Calculated properties

## Al₅ScN₆ [#157]
DFT-LDA results
formation energy: -1.74 eV per atom

## PdCuSbO [P4/nmm]
HSE results
formation energy: -0.24 eV per atom

## CuAuSc₂ [#225]
GGA-PBEsol results
formation energy: -0.55 eV per atom

## Sc₂Se₂Te [#71]
r²SCAN+SOC results
remark: doubtful: it includes the strain energy of another functional's geometry
formation energy: -1.78 eV per atom

## MnNbTa [#46]
GGA-PBEsol results
formation energy: 0.00 eV per atom

## La4Sb2S3 [P-3m1]
DFT-LDA results
remark: doubtful: it includes the strain energy of another functional's geometry
formation energy: -1.66 eV per atom

## NaLiSO4 [I-4]
r²SCAN results
formation energy: -1.99 eV per atom

## B₂NP [#115]
r²SCAN+D4 results
formation energy: -0.40 eV per atom